With GGA-PBEsol, we obtain for monoclinic BaSrCaS3 in C2/m, #12 a directional harmonic mean hole mass ⟨1/mh*⟩⁻¹ of 0.518 m_e, an arithmetic mean of the Voigt and Reuss shear moduli of 31.51 GPa, a Hill Young's modulus EH of 78.71 GPa, a highest zone-center phonon frequency of the computed cell of 282.2 1/cm, an enthalpy of mixing ΔH_mix from the P-3m1 end members Ba2CaS3 and Sr2CaS3 of 13.26 meV atom⁻¹ and a νH of 0.249.
With r²SCAN, we obtain for trigonal Sc3LuO6 in P3m1, #156 a directional harmonic mean hole mass ⟨1/mh*⟩⁻¹ of 0.912 m_e.
With N12, we obtain for monoclinic InGaSSe2 in Cc, #9 a directional harmonic mean hole mass ⟨1/mh*⟩⁻¹ of 0.517 m_e.
With GGA-PBEsol, we obtain for GaAl4N5 in I-4 a directional harmonic mean hole mass ⟨1/mh*⟩⁻¹ of 0.613 m_e, an arithmetic mean of the Voigt and Reuss shear moduli of 115.7 GPa, a Hill Young's modulus EH of 290.6 GPa, a C11 of 321.9 GPa and a C12 of 116.4 GPa.
Calculations on orthorhombic Mg2ZnCd2S5 in Imm2, #44 with LDA yield a directional harmonic mean hole mass ⟨1/mh*⟩⁻¹ of 0.630 m_e.
With r²SCAN+D3(BJ), we obtain for cubic ZnTiF6 in Fm-3m, #225 (remark: doubtful) a directional harmonic mean hole mass ⟨1/mh*⟩⁻¹ of 1.226 m_e.
Calculations on tetragonal K2Li2SeTe in P4mm, #99 with GGA-PBEsol (remark: doubtful) yield a directional harmonic mean hole mass ⟨1/mh*⟩⁻¹ of 0.866 m_e.
With r²SCAN, we obtain for cubic K2YO6I in Fm-3m, #225 (remark: doubtful) a directional harmonic mean hole mass ⟨1/mh*⟩⁻¹ of 1.825 m_e.
Calculations on KRbS in P42/mmc with r²SCAN yield a directional harmonic mean hole mass ⟨1/mh*⟩⁻¹ of 2.676 m_e.
With r²SCAN, we obtain for rhombohedral Ag2ScInBr6 in R3, #146 a directional harmonic mean hole mass ⟨1/mh*⟩⁻¹ of 1.435 m_e.
Calculations on monoclinic AuAsCO in P21/m, #11 with r²SCAN+D3(BJ) yield a directional harmonic mean hole mass ⟨1/mh*⟩⁻¹ of 0.386 m_e, an arithmetic mean of the Voigt and Reuss shear moduli of 6.16 GPa, a Hill Young's modulus EH of 16.02 GPa and a νH of 0.300.
With GGA-PBEsol, we obtain for rhombohedral CdZn6S7 in R3m, #160 a directional harmonic mean hole mass ⟨1/mh*⟩⁻¹ of 0.555 m_e.
Calculations on monoclinic Zn2GeSiSb2As2 in C2, #5 with r²SCAN (remark: doubtful: the gap is so narrow that the bands may be inverted) yield a directional harmonic mean hole mass ⟨1/mh*⟩⁻¹ of 0.105 m_e.
Calculations on Ra2YSbO6 in Fm-3m with r²SCAN (remark: doubtful) yield a directional harmonic mean hole mass ⟨1/mh*⟩⁻¹ of 1.549 m_e.
Calculations on monoclinic CdAu2GeS2Se2 in C2, #5 with GGA-PBEsol yield a directional harmonic mean hole mass ⟨1/mh*⟩⁻¹ of 0.391 m_e, an arithmetic mean of the Voigt and Reuss shear moduli of 9.59 GPa, a Hill Young's modulus EH of 24.64 GPa, a νH of 0.285 and an aggregate compressional wave velocity VP of 2.146 km s⁻¹.
With mBJ, we obtain for monoclinic La2Al2Se3S in Pm, #6 a directional harmonic mean hole mass ⟨1/mh*⟩⁻¹ of 0.552 m_e.
Calculations on tetragonal Rb5CuO2Te in P4/mmm, #123 with GGA-PBEsol (remark: doubtful) yield a directional harmonic mean hole mass ⟨1/mh*⟩⁻¹ of 2.574 m_e.
With GGA-PBEsol, we obtain for monoclinic Ca4CdCuO6 in C2/m, #12 (remark: doubtful) a directional harmonic mean hole mass ⟨1/mh*⟩⁻¹ of 1.652 m_e.
With r²SCAN, we obtain for InScB2N4 in I-42m (remark: doubtful) a directional harmonic mean hole mass ⟨1/mh*⟩⁻¹ of 1.722 m_e.
With GGA-PBEsol, we obtain for ScGaAlN3 in P63mc a directional harmonic mean hole mass ⟨1/mh*⟩⁻¹ of 0.787 m_e, an arithmetic mean of the Voigt and Reuss shear moduli of 73.55 GPa, a Hill Young's modulus EH of 193.2 GPa, a C11 of 290.4 GPa and a C12 of 117.5 GPa.
With r²SCAN, we obtain for NaRb2TlCl6 in R-3 (remark: doubtful) a directional harmonic mean hole mass ⟨1/mh*⟩⁻¹ of 2.268 m_e.
Calculations on rhombohedral K2Na2HgAs2 in R-3m, #166 with mBEEF yield a directional harmonic mean hole mass ⟨1/mh*⟩⁻¹ of 1.268 m_e.
With mTASK, we obtain for monoclinic MgAsSe2Br in C2/m, #12 (remark: doubtful) a directional harmonic mean hole mass ⟨1/mh*⟩⁻¹ of 1.004 m_e.
Calculations on monoclinic Zn2HgSeTe2 in Cm, #8 with GGA-PBEsol (remark: doubtful: the gap is so narrow that the bands may be inverted) yield a directional harmonic mean hole mass ⟨1/mh*⟩⁻¹ of 0.070 m_e.
Calculations on orthorhombic Zn2OS in Pmmn, #59 with mBEEF yield a directional harmonic mean hole mass ⟨1/mh*⟩⁻¹ of 0.636 m_e.
With r²SCAN, we obtain for tetragonal CsNaMg2Sb2 in P4mm, #99 a directional harmonic mean hole mass ⟨1/mh*⟩⁻¹ of 0.510 m_e.
With r²SCAN+rVV10, we obtain for monoclinic W2Mo2Te3S3Se2 in Pm, #6 a directional harmonic mean hole mass ⟨1/mh*⟩⁻¹ of 1.111 m_e, a highest zone-center phonon frequency of the computed cell of 402.6 1/cm and an enthalpy of mixing ΔH_mix from the R3m end members WMoS3Se and WMoTe3Se of -1.269 meV atom⁻¹.
With r²SCAN-L, we obtain for BeHg2Cd2S5 in Imm2 a directional harmonic mean hole mass ⟨1/mh*⟩⁻¹ of 0.291 m_e.
Calculations on RbTaOI4 in C2 with rSCAN (remark: doubtful) yield a directional harmonic mean hole mass ⟨1/mh*⟩⁻¹ of 0.889 m_e.
With HSE06+D3(BJ), we obtain for monoclinic Bi2P2Te4I3Br in Cm, #8 a directional harmonic mean hole mass ⟨1/mh*⟩⁻¹ of 0.574 m_e, an arithmetic mean of the Voigt and Reuss shear moduli of 12.89 GPa, a Hill Young's modulus EH of 33.01 GPa, a highest zone-center phonon frequency of the computed cell of 310.8 1/cm, an enthalpy of mixing ΔH_mix from the Pm end members BiPTe2I2 and BiPTe2Br2 of 2.718 meV atom⁻¹ and a νH of 0.280.
With GGA-PBEsol, we obtain for rhombohedral MnPtBr6 in R-3, #148 a directional harmonic mean hole mass ⟨1/mh*⟩⁻¹ of 1.004 m_e, an arithmetic mean of the Voigt and Reuss shear moduli of 18.15 GPa, a Hill Young's modulus EH of 45.60 GPa, a C11 of 47.50 GPa, a C12 of 11.90 GPa and a C13 of 27.61 GPa.
With PBEsol+D3(BJ), we obtain for monoclinic NaSbO2 in C2/c, #15 a directional harmonic mean hole mass ⟨1/mh*⟩⁻¹ of 0.909 m_e.